formula; space group; method; ⟨mh*⟩ (HSE06) [m0]
Cd7P10; Fdd2; HSE06 with spin-orbit coupling where it matters, averaged at 300 K, over all directions; 0.73